Calculated properties

DFT-HSE06 run on monoclinic CaGa₂VO₆ (space group C2/c) finished: calculated minimum direct band gap = 3.29 eV
DFT-r2SCAN run on tetragonal Zr₄NiGe (space group P4/mcc) finished: N_4d(EF) of Zr in states/(eV·Zr atom) = 1.00, N_3d(EF) of Ni in states/(eV·Ni atom) = 0.28, N_4s(EF) of Ge in states/(eV·Ge atom) = 0.037, N_4p(EF) of Ge in states/(eV·Ge atom) = 0.19